Calculated properties

Within anisotropic Eliashberg theory in PBEsol, Pb3Bi [Pm-3m] (mu star: 0.09) is found to have an anisotropic Eliashberg T_c of 7.8 K. Experiment gives Pb0.75Bi0.25 (alloy, amorphous) a superconducting temperature of 6.9 K (film).